Computed values

- GaIrFe [Pnma]: PBEsol with spin-orbit coupling in second variation orbital moment of the most magnetic atom in PBEsol 0.088 μB
- MnFe2TcO6 [R3]: PBEsol with spin-orbit coupling in second variation orbital moment of the most magnetic atom in PBEsol 0.00 μB